First-principles data

formula, symmetry, case, functional, remark, surface energy per unit area [J/m²]
Al2 Ga2 N1 P3, "P3m1, no. 156", "(11-20)-oriented surface, 7.3 Å thick layer", SevenNet-l3i5+D3(BJ) (machine-learned potential), -, 0.63
Al1 Ba1 Cu2, "R-3m, no. 166", "(11-20)-oriented surface, 12.8 Å thick layer", r2SCAN+SOC, doubtful: it includes the strain energy of another functional's geometry, 0.92